Simulation summary

Formula	Symmetry	Case	Functional	Result
orthorhombic Ti2SO3	Amm2	-	SevenNet-l3i5 (machine-learned potential)	θD^el 574.6 K
Cd2PI	P3m1	(11-20) surface, 4.3 Å film	PBEsol	electron affinity (EA) 3.43 eV